PBEsol run on MgYPd (space group P-62m), Cd substitutional on Mg (Cd_Mg), 1 out of 9 finished: DOS within ~0.4 eV of EF = 0.733 states/eV per atom
SOGGA run on V2CrMn (space group P4/mmm), Mo substitutional on Cr (Mo_Cr), 1 out of 8 finished: DOS within ~0.4 eV of EF = 0.657 states/eV per atom
HSE06 run on La2PdCu3As4 (space group P-4m2) finished: DOS within ~0.4 eV of EF = 0.240 states/eV per atom
rVV10 run on Hf3Se4Te2 (space group C2/m), neutral Se interstitial, 27-atom cell finished: DOS within ~0.4 eV of EF = 0.146 states/eV per atom
PBEsol run on Mg5Pt20Zn13Sn2 (space group C2/m), intermediate defect pair finished: DOS within ~0.4 eV of EF = 0.225 states/eV per atom
PBEsol run on Ag3SeF2 (space group Immm), neutral Se monovacancy (V_Se), 30-atom simulation cell finished: DOS within ~0.4 eV of EF = 0.201 states/eV per atom
HSE12 run on Ag3GaTe4 (space group I-42m), Se substituting for Te, 1 in 16 finished: DOS within ~0.4 eV of EF = 0.503 states/eV per atom
r2SCAN+SOC run on NbSn3S7Se (space group P3m1) finished: DOS within ~0.4 eV of EF = 0.194 states/eV per atom
PBEsol run on ZrPt2Se4Te2 (space group P3m1) finished: DOS within ~0.4 eV of EF = 0.272 states/eV per atom
r2SCAN run on HfRhSn (space group P-62c), neutral Rh vacancy (10-fold site), 36-atom cell finished: DOS within ~0.4 eV of EF = 0.327 states/eV per atom
r2SCAN run on L12 Ni3Sn, Pb substitutional on Sn (Pb_Sn), 1 out of 8 finished: DOS within ~0.4 eV of EF = 0.788 states/eV per atom
HSE06 run on La6Sb5Se (space group C2/m), K substitutional on La (K_La) (site 1 of 2), 1 out of 18 finished: DOS within ~0.4 eV of EF = 0.129 states/eV per atom
PBEsol run on TiFe2Al (space group P4/mmm), neutral Fe vacancy, 32-atom cell finished: DOS within ~0.4 eV of EF = 0.960 states/eV per atom, electron spin polarization in an energy window around EF = -30.39 %, total spin moment ms of the cell = 4.293 μB, maximum local spin moment = 1.079 μB
PBEsol run on rhombohedral Cr2Se3 (space group R-3), Co substituting for Cr (site 2 of 3), 12.5% Co finished: DOS within ~0.4 eV of EF = 0.483 states/eV per atom, electron spin polarization in an energy window around EF = 53.28 %, total spin moment ms of the cell = 20.95 μB, maximum local spin moment = 2.915 μB
WC run on TaNbN2 (space group P-3m1), S substitutional on N (S_N), 25% S doping finished: DOS within ~0.4 eV of EF = 0.433 states/eV per atom
HSE03 run on SrMg6Ge2 (space group P4/mmm), Zn substitutional on Ge (Zn_Ge), 1 out of 8 finished: DOS within ~0.4 eV of EF = 0.300 states/eV per atom
HISS run on Y2Au2Pb (space group P42/mnm), Sb substitutional on Pb (Sb_Pb), 1 out of 8 finished: DOS within ~0.4 eV of EF = 0.330 states/eV per atom
PBEsol run on AuBiOS (space group Cmme), neutral Bi-on-S antisite (Bi_S), 32-atom simulation cell finished: DOS within ~0.4 eV of EF = 0.160 states/eV per atom
r2SCAN run on Pt2CuAl (space group P4/mmm), Be substitutional on Cu (Be_Cu), 1 out of 8 finished: DOS within ~0.4 eV of EF = 0.207 states/eV per atom
HLE17 run on Ca3Ga3Si (space group P-1), neutral Ga monovacancy (V_Ga) (next to 2 Ga), 28-atom simulation cell finished: DOS within ~0.4 eV of EF = 0.538 states/eV per atom
PBEsol run on MgFe3C (space group Pm-3m), neutral Fe monovacancy (V_Fe), 35-atom simulation cell finished: DOS within ~0.4 eV of EF = 0.882 states/eV per atom, electron spin polarization in an energy window around EF = -50.65 %, total spin moment ms of the cell = 26.66 μB, maximum local spin moment = 1.563 μB
r2SCAN+D3(BJ) run on PtSeTe (space group P3m1), neutral Te vacancy (site 1 of 5), 45-atom cell finished: DOS within ~0.4 eV of EF = 0.330 states/eV per atom
PBEsol run on Pd7WAl16 (space group P4/mmm), far pair finished: DOS within ~0.4 eV of EF = 0.407 states/eV per atom, defect–defect interaction energy (negative if attractive) = -0.148 eV
r2SCAN run on A15 V3Ir (space group Pm-3n) finished: DOS within ~0.4 eV of EF = 0.709 states/eV per atom